We ran r2SCAN meta-GGA on CaRu2P2 (calcium ruthenium phosphide) (space group I4/mmm) and found that its crystal density is 6.256 g/cc, its average distance from each atom to its closest neighbor is 2.488 Å, its length of lattice vector a is 4.046 Å, its cell length c is 9.866 Å and its mean distance d_avg of the 4 nearest atoms from the Ru site is 2.321 Å. When it is measured, a = 4.046, c = 9.771 Å (ThCr2Si2 type).
When Pd5SnSe2 (palladium tin selenide) (space group I4/mmm) (biaxial ε∥ = +3%, (001) plane) is calculated with HSE06+D3(BJ), the calculated band-gap energy is 0.0 eV.